formula & symmetry & system & functional & remark & result \\
\hline
monoclinic LuSi₂Y & Pm, no. 6 & - & BLYP & - & density of states within about 0.4 eV of the Fermi energy 0.531 states/eV per atom \\
tetragonal Cu₃PdSn₄Sr₂ & P4̄m2, no. 115 & neutral Cu monovacancy (V_Cu) (4-fold site), calculated in a cell of 30 atoms & BLYP & - & density of states within about 0.4 eV of the Fermi energy 0.469 states/eV per atom \\
monoclinic Al₂Ga₂Sr₃ & C2/m, no. 12 & Cd-on-Al substitution (Cd_Al), 1/8 substitution & PBEsol & - & density of states within about 0.4 eV of the Fermi energy 0.700 states/eV per atom \\
cubic CrGeV₆ & Pm3̄, no. 200 & - & r2SCAN & - & density of states within about 0.4 eV of the Fermi energy 0.881 states/eV per atom \\
MgPd14In & P4/mmm & neutral Pd vacancy (site 4 of 5), 32-atom cell & v2-sregTM & - & density of states within about 0.4 eV of the Fermi energy 1.147 states/eV per atom \\
Mg2YPd3 & P4/mmm & - & vdW-DF3-opt2 & - & density of states within about 0.4 eV of the Fermi energy 0.429 states/eV per atom \\
tetragonal Nb₂SbTi & P4₂/mmc, no. 131 & Pb-on-Sb substitution (Pb_Sb), 1/8 substitution & HISS & - & density of states within about 0.4 eV of the Fermi energy 0.756 states/eV per atom \\
triclinic ordered SnSi₂.₅Ge₁.₅C₂ & P1, no. 1 & - & HISS & - & density of states within about 0.4 eV of the Fermi energy 0.082 states/eV per atom \\
Zr5Sn3Si & P63/mcm & neutral Sn-on-Si antisite, 36-atom cell & HSE12 & - & density of states within about 0.4 eV of the Fermi energy 0.401 states/eV per atom \\
tetragonal La₅MgSc₂ & I4mm, no. 107 & In-on-Mg substitution (In_Mg), 1/4 substitution & r2SCAN & doubtful: the cells may differ in a second way, such as a distortion that only some of them made, so their differences needn't come from the stated change & density of states within about 0.4 eV of the Fermi energy 1.329 states/eV per atom \\
cubic P₃Ti₄ & I4̄3d, no. 220 & - & r2SCAN & - & density of states within about 0.4 eV of the Fermi energy 0.663 states/eV per atom \\
monoclinic BiFeSc₄ & C2/c, no. 15 & - & mBEEF & - & density of states within about 0.4 eV of the Fermi energy 0.830 states/eV per atom \\
orthorhombic ordered BaMg₂Sn₁.₅Ge₀.₅ & C222, no. 21 & Au-on-Mg substitution (Au_Mg) (site 3 of 3), 1/12 substitution & PBEsol & - & density of states within about 0.4 eV of the Fermi energy 0.335 states/eV per atom \\
Hf4C3S & P63/mmc & neutral C-on-S antisite, 48-atom cell & r2SCAN+SOC & - & density of states within about 0.4 eV of the Fermi energy 0.181 states/eV per atom \\
monoclinic ordered Co₃Al₁.₅Ga₂.₅ & Pm, no. 6 & - & N12 & - & density of states within about 0.4 eV of the Fermi energy 0.708 states/eV per atom \\
tetragonal MnPdPt₁₄ & P4/mmm, no. 123 & neutral interstitial C (Cᵢ), calculated in a cell of 32 atoms & BEEF-vdW & - & density of states within about 0.4 eV of the Fermi energy 1.223 states/eV per atom; spin polarisation near the Fermi level 5.01 %; total spin moment ms of the cell 8.843 Bohr magnetons; maximum spin magnetic moment on a single atom 3.725 Bohr magnetons \\
fluorite-type In₂Pt & - & Cd-on-In substitution (Cd_In), 1/16 substitution & r2SCAN+SOC & - & density of states within about 0.4 eV of the Fermi energy 0.398 states/eV per atom \\
Co5Ge3 & P63/mcm & Al substituting for Ge, 1 in 12 & PBEsol & - & density of states within about 0.4 eV of the Fermi energy 0.981 states/eV per atom; spin polarisation near the Fermi level -49.18 %; total spin moment ms of the cell 13.66 Bohr magnetons; maximum spin magnetic moment on a single atom 1.203 Bohr magnetons \\
WMo3Fe8 & P3m1 & neutral Mo vacancy (next to 12 Fe, 3 Mo and 1 W), 36-atom cell & r2SCAN+rVV10 & - & density of states within about 0.4 eV of the Fermi energy 0.775 states/eV per atom; spin polarisation near the Fermi level -1.06 %; total spin moment ms of the cell 60.46 Bohr magnetons; maximum spin magnetic moment on a single atom 2.739 Bohr magnetons \\
orthorhombic Co₂SiY₅ & Fmmm, no. 69 & La-on-Y substitution (La_Y) (5-fold site), 1/20 substitution & optB88-vdW & - & density of states within about 0.4 eV of the Fermi energy 0.981 states/eV per atom \\
hexagonal AlB₄Mg & P6/mmm, no. 191 & In-on-Mg substitution (In_Mg), 1/4 substitution & MS-B86bl & - & density of states within about 0.4 eV of the Fermi energy 0.101 states/eV per atom \\
Hf2Ti3Si4 & P21/c & V substituting for Hf, 1 in 8 & HSE06 & - & density of states within about 0.4 eV of the Fermi energy 0.408 states/eV per atom \\
NbWIr3Co3 & Amm2 & Cu substituting for Ir (site 1 of 2), 1 in 12 & HSE06 & - & density of states within about 0.4 eV of the Fermi energy 0.350 states/eV per atom; spin polarisation near the Fermi level 18.35 %; total spin moment ms of the cell 16.71 Bohr magnetons; maximum spin magnetic moment on a single atom 2.039 Bohr magnetons \\
monoclinic Ni₁₀TaTi & C2/m, no. 12 & - & HSE06 & - & density of states within about 0.4 eV of the Fermi energy 0.513 states/eV per atom; maximum zone-centre phonon frequency ω_max of the modelled cell 275.7 cm^-1; enthalpy of mixing ΔH_mix from the Cmmm end members TaNi₅ and TiNi₅ -1.082 meV atom⁻¹ \\
tetragonal Ca₈Y & I4/mmm, no. 139 & neutral interstitial O (Oᵢ), calculated in a cell of 27 atoms & vdW-DF3-opt2 & - & density of states within about 0.4 eV of the Fermi energy 1.308 states/eV per atom \\
A15-type GeV₃ & - & Be-on-Ge substitution (Be_Ge), 1/8 substitution & r2SCAN+SOC & - & density of states within about 0.4 eV of the Fermi energy 1.230 states/eV per atom \\
orthorhombic O₂Pb & Pnma, no. 62 & Cd-on-Pb substitution (Cd_Pb), doped with 6.25% cadmium & r2SCAN & - & density of states within about 0.4 eV of the Fermi energy 0.684 states/eV per atom \\
rhombohedral BaPb₃ & R3̄m, no. 166 & - & r2SCAN+rVV10 & - & density of states within about 0.4 eV of the Fermi energy 0.483 states/eV per atom \\
tetragonal ordered Ba₀.₅Ca₀.₅RhGe & P4mm, no. 99 & neutral Ge antisite on the Rh site (Ge_Rh), calculated in a cell of 24 atoms & optB88-vdW & - & density of states within about 0.4 eV of the Fermi energy 0.612 states/eV per atom \\
AlCV₂ MAX phase & P6₃/mmc, no. 194 & O-on-C substitution (O_C), 1/8 substitution & r2SCAN & - & density of states within about 0.4 eV of the Fermi energy 0.558 states/eV per atom \\
orthorhombic NbPtSi & Pnma, no. 62 & - & r2SCAN+rVV10 & - & density of states within about 0.4 eV of the Fermi energy 0.524 states/eV per atom \\
NbNi7 & P-6m2 & - & HSE06 & doubtful: the average over energy may be far from the value at the Fermi level itself, and can even change the other way & density of states within about 0.4 eV of the Fermi energy 0.708 states/eV per atom \\